Computed values

| Formula | Symmetry | Theory | Result |
|---|---|---|---|
| orthorhombic calcium palladium silicide (CaPd2Si) | #62 | r2SCAN | density 6.61 g/cc; signed distance to the hull of all other phases (positive above) -27 meV/atom; E_coh 4.58 eV atom⁻¹; DOS(EF) 0.36 per eV per atom |
| tetragonal Ti-Tc compound Ti2Tc | #139 | r2SCAN | density 6.75 g/cc; signed distance to the hull of all other phases (positive above) 14 meV/atom; E_coh 5.60 eV atom⁻¹; DOS(EF) 0.62 per eV per atom |
| cubic Fe-Pt compound Fe3Pt | #223 | r2SCAN | density 11.42 g/cc; signed distance to the hull of all other phases (positive above) -2 meV/atom; E_coh 5.13 eV atom⁻¹; DOS(EF) 0.51 per eV per atom |
| rhombohedral barium magnesium molybdenum oxide (BaMg2Mo3O12) | #167 | r2SCAN+U | density 3.55 g/cc |